1. the second intermediate in the aqueous cleavage of the Ge-O bond of Ge(OGeH3)2(OH)-OGeH3 (a cluster model of GeO2) by F⁻, 3 further explicit waters, etchant at 1 mol/L, associative path; at this point: adduct: ωB97M-V/SMD//B3LYP-D4 Wiberg bond order (WBO) of the germanium–oxygen bond to the leaving group 0.72, IAO-derived charge of the germanium center 1.69 e, charge of the departing O atom in the intrinsic atomic orbital basis -0.96 e, Wiberg bond index of the newly formed Ge–F bond 0.48
2. the second intermediate in the aqueous cleavage of the Ge-O bond of Ge(OH)3-OGe(OH)3 (a cluster model of GeO2) by H3PO4, 4 further explicit waters, etchant at 1 mol/L, associative path; at this point: adduct: ωB97M-V/SMD//B3LYP-D4 Wiberg bond order (WBO) of the germanium–oxygen bond to the leaving group 0.36, IAO-derived charge of the germanium center 1.75 e, charge of the departing O atom in the intrinsic atomic orbital basis -0.81 e
3. the third transition state in the aqueous cleavage of the Ge-O bond of Ge(OH)3-OSiH3 (a cluster model of SiGe's oxide) by water, 4 further explicit waters, in pure water, associative path; at this point: H transfer: ωB97M-V/SMD//B3LYP-D4 Wiberg bond order (WBO) of the germanium–oxygen bond to the leaving group 0.40, IAO-derived charge of the germanium center 1.73 e, charge of the departing O atom in the intrinsic atomic orbital basis -0.89 e
4. second intermediate in the aqueous cleavage of the Ge-O bond of Ge(GeH3)(OH)2-OGeH3 (a cluster model of germanium's native oxide) by HF with H3O⁺, 3 further explicit waters, etchant at 1 mol/L, its parts already together, associative path; at this point: adduct: ωB97M-V/SMD//B3LYP-D4 Wiberg bond order (WBO) of the germanium–oxygen bond to the leaving group 0.58, IAO-derived charge of the germanium center 1.35 e, charge of the departing O atom in the intrinsic atomic orbital basis -0.76 e, Wiberg bond index of the newly formed Ge–F bond 0.49